Calculated properties

At the r2SCAN meta-GGA level, Y3Ni2RuGa3 in P-62m shows a calculated band gap of 0.00 eV. According to HSE06 hybrid DFT, ZnSO₄ in No. 216 has a calculated band gap of 6.46 eV. At the HSE06 hybrid DFT level, CuLi₅O₄ in No. 2 shows a calculated band gap of 2.34 eV. At the DFT (PBE) level, Mn2PdPt2 in I4mm shows a calculated band gap of 0.00 eV. According to HSE06 hybrid DFT, FeNiS₄ in No. 14 has a calculated band gap of 2.42 eV. At the r2SCAN meta-GGA level, NaBF4 in I-4 shows a calculated band gap of 8.31 eV. At the HSE06 hybrid DFT level, Ga3Al2As5 in Imm2 shows a calculated band gap of 1.90 eV. As measured, Al0.40Ga0.60As (alloy, F-43m) has a band gap of 1.92 eV (film, 296 K, band-edge photoluminescence peak energy, composition by AES). At the r2SCAN meta-GGA level, CuNiMn₂As₂ in No. 189 shows a calculated band gap of 0.00 eV.